PbF4 (I4/mmm), at 2 GPa
functional: PBE+D3(BJ)
conduction-band effective mass: 0.65 m0